Simulation summary

the aqueous cleavage of the Mo-O bond of MoO2(OH)-OMoO2OH (a cluster model of MoO3) by H2O2 (keeping its O-O bond), 3 further explicit waters, etchant at 1 mol/L, a path on which the metal first binds the new group by ωB97M-V/C-PCM//B3LYP-D4 (remark: this method missed its lab check; the metal has fewer neighbors than in many solids, so may react far more easily than its film; the metal may hold too few waters; ωB97M-V's barriers on metals are below measured ones; forms with a further bridge, which can be much lower, were left out) => Gibbs energy barrier at 25 °C (largest rise from the reactants or any minimum reached first) 54.4 kJ/mol, log10 of the Eyring rate per bond in s⁻¹ (25 °C, 1 mol/L of etchant) 3.3
aqueous-phase scission of the germanium–silicon bond in GeH(SiH₃)(OH)-SiH₃ (a molecular model for SiGe) by the HF₂⁻ ion, 3 additional explicit waters, etchant concentration 1 mol/L, direct mechanism with no adduct formation, alternative to the lowest-energy path located by PBE0-D3(BJ)/SMD//B3LYP-D4 (remark: this method missed its lab check; ωB97M-V's barriers for Ge and SiGe are far above those from measured etch rates) => Gibbs energy barrier at 25 °C (largest rise from the reactants or any minimum reached first) 144.8 kJ/mol
silicon–fluorine bond scission in SiH₃-F on reaction with OH⁻ under aqueous conditions, plus 3 explicit H2O, etchant conc. 1 M, proceeding associatively by PBE0-D3(BJ)/SMD//B3LYP-D4 (remark: this method missed its lab check; rough, as its top isn't a saddle) => Gibbs energy barrier at 25 °C (largest rise from the reactants or any minimum reached first) 31.4 kJ/mol, log10 of the Eyring rate per bond in s⁻¹ (25 °C, 1 mol/L of etchant) 7.3
the aqueous cleavage of the Al-O bond of AlF2(H2O)-OAl(OH)2(H2O) (a cluster model of Al2O3) by water, 3 further explicit waters, in pure water, hydrolysis by r2SCAN-D4/SMD//B3LYP-D4 (remark: this method missed its lab check; the metal has fewer neighbors than in many solids, so may react far more easily than its film; the metal may hold too few waters; ωB97M-V's barriers on metals are below measured ones; forms with a further bridge, which can be much lower, were left out) => Gibbs energy barrier at 25 °C (largest rise from the reactants or any minimum reached first) 46.2 kJ/mol, log10 of the Eyring rate per bond in s⁻¹ (25 °C, in pure water) 4.7
the aqueous oxidation of the Si-H bond of SiHF2-H by HO2⁻, 3 further explicit waters, etchant at 1 mol/L, multistep oxidation by ωB97M-V/C-PCM//B3LYP-D4 (remark: this method missed its lab check; probably too high, as this functional overestimates saddles with a long O-O bond) => Gibbs energy barrier at 25 °C (largest rise from the reactants or any minimum reached first) 87.8 kJ/mol, log10 of the Eyring rate per bond in s⁻¹ (25 °C, 1 mol/L of etchant) -2.6
the aqueous oxidation of the Si-Si bond of Si(SiH3)(CH3)(OH)-SiH3 (a cluster model of silicon with carbon) by peracetic acid, 3 further explicit waters, etchant at 1 mol/L, an alternative to the lowest path found, multistep oxidation by ωB97M-V/SMD//B3LYP-D4 (remark: this method missed its lab check) => Gibbs energy barrier at 25 °C (largest rise from the reactants or any minimum reached first) 101.4 kJ/mol
the aqueous cleavage of the Ti-N bond of Ti(OH)3-NHTi(OH)3 (a cluster model of the oxidised surface of a nitride of Ti) by acid hydrolysis with H3O⁺, 3 further explicit waters, etchant at 1 mol/L, hydrolysis by PBE0-D3(BJ)/SMD//B3LYP-D4 (remark: this method missed its lab check; the metal has fewer neighbors than in many solids, so may react far more easily than its film; the metal may hold too few waters; ωB97M-V's barriers on metals are below measured ones; forms with a further bridge, which can be much lower, were left out) => Gibbs energy barrier at 25 °C (largest rise from the reactants or any minimum reached first) 28.0 kJ/mol, log10 of the Eyring rate per bond in s⁻¹ (25 °C, 1 mol/L of etchant) 7.9
aqueous cleavage of the Si-O bond of Si(OH)2-O in the ring Si(OH)2O(SiH2O)3 (a cluster model of SiO2) by F⁻, plus 3 explicit H2O, etchant conc. 1 M, proceeding associatively by r2SCAN-D4/SMD//B3LYP-D4 (remark: this method missed its lab check) => Gibbs energy barrier at 25 °C (largest rise from the reactants or any minimum reached first) 49.8 kJ/mol, log10 of the Eyring rate per bond in s⁻¹ (25 °C, 1 mol/L of etchant) 4.1
aqueous-phase acidic hydrolysis of the silicon–nitrogen bond by H₃O⁺ in silicon nitride modeled as the Si(NH₂)₂F-NH₂ cluster, 3 additional explicit water molecules, 1 M etchant, associative mechanism, second alternative to the lowest pathway found by LC-ωPBE-D3(BJ)/SMD//B3LYP-D4 (remark: this method missed its lab check; ωB97M-V's Si-N barriers are far below those from measured etch rates) => Gibbs energy barrier at 25 °C (largest rise from the reactants or any minimum reached first) 57.5 kJ/mol
oxidation of the Si–Si bond in the silicon cluster model Si(OH)₃-SiH₃ by HO₂⁻ in aqueous solution, stepwise oxidative pathway, 1 M etchant, 2 added explicit waters by DLPNO-CCSD(T)/CBS//B3LYP-D4 plus ωB97M-V/SMD solvation (remark: this method missed its lab check) => Gibbs energy barrier at 25 °C (largest rise from the reactants or any minimum reached first) 23.3 kJ/mol, log10 of the Eyring rate per bond in s⁻¹ (25 °C, 1 mol/L of etchant) 8.7
the aqueous cleavage of the Si-Si bond of SiH2F-SiH3 (a cluster model of silicon) by water, 3 further explicit waters, in pure water, associative path by PBE0-D3(BJ)/SMD//B3LYP-D4 (remark: this method missed its lab check; the vibrations don't confirm a saddle) => Gibbs energy barrier at 25 °C (largest rise from the reactants or any minimum reached first) 89.1 kJ/mol, log10 of the Eyring rate per bond in s⁻¹ (25 °C, in pure water) -2.8
reaction of H₃O⁺(aq) with the GaAs model cluster Ga(OH)₂(H₂O)-AsH₂ that hydrolyzes the Ga–As bond, no further explicit waters, etchant at 1 mol/L, hydrolysis by r2SCAN-D4/SMD//B3LYP-D4 (remark: this method missed its lab check; the metal has fewer neighbors than in many solids, so may react far more easily than its film; the metal may hold too few waters; with so few waters the separated reactants lie too high, so the etchant seems too reactive; ωB97M-V's barriers on metals are below measured ones) => Gibbs energy barrier at 25 °C (largest rise from the reactants or any minimum reached first) 66.3 kJ/mol, log10 of the Eyring rate per bond in s⁻¹ (25 °C, 1 mol/L of etchant) 1.2
In–N bond rupture by aqueous OH⁻ attack on the [In(OH)₃–NH₂]⁻ cluster used to model InN in alkali, hydrolysis in 1 M etchant with 3 extra explicit solvent waters by ωB97M-V/SMD//B3LYP-D4 (remark: this method missed its lab check; continuum solvation is poor at so high a charge; the metal has fewer neighbors than in many solids, so may react far more easily than its film; the metal may hold too few waters; ωB97M-V's barriers on metals are below measured ones) => Gibbs energy barrier at 25 °C (largest rise from the reactants or any minimum reached first) 22.1 kJ/mol, log10 of the Eyring rate per bond in s⁻¹ (25 °C, 1 mol/L of etchant) 8.9
aqueous Sn(OH)₃-OSn(OH)₃ + HF + H₃O⁺ reaction (Sn–O cleavage, SnO₂ cluster model), 3 extra explicit H2O, [preassociated etchant] = 1 M, via initial coordination of the entering group to the metal by r2SCAN-D4/SMD//B3LYP-D4 (remark: this method missed its lab check; the metal has fewer neighbors than in many solids, so may react far more easily than its film; the metal may hold too few waters; ωB97M-V's barriers on metals are below measured ones; forms with a further bridge, which can be much lower, were left out) => Gibbs energy barrier at 25 °C (largest rise from the reactants or any minimum reached first) 44.6 kJ/mol, log10 of the Eyring rate per bond in s⁻¹ (25 °C, 1 mol/L of preassociated etchant) 5.0
the aqueous cleavage of the Sc-O bond of Sc(OH)F(H2O)-OSc(OH)2(H2O) (a cluster model of Sc2O3) by HF, 3 further explicit waters, etchant at 1 mol/L, an alternative to the lowest path found, a path on which the metal first binds the new group by ωB97M-V/SMD//B3LYP-D4 (remark: this method missed its lab check; the metal has fewer neighbors than in many solids, so may react far more easily than its film; the metal may hold too few waters; ωB97M-V's barriers on metals are below measured ones; forms with a further bridge, which can be much lower, were left out) => Gibbs energy barrier at 25 °C (largest rise from the reactants or any minimum reached first) 49.1 kJ/mol
aqueous-phase oxidation of GeH(GeH₃)₂-SiH₃ (a cluster representing SiGe) at the Ge-Si bond by the HO₂⁻ ion, pathway other than the lowest located, oxidation via two or more elementary steps, 3 additional waters treated explicitly, 1 molar etchant by PBE0-D3(BJ)/SMD//B3LYP-D4 (remark: this method missed its lab check; ωB97M-V's barriers for Ge and SiGe are far above those from measured etch rates) => Gibbs energy barrier at 25 °C (largest rise from the reactants or any minimum reached first) 44.9 kJ/mol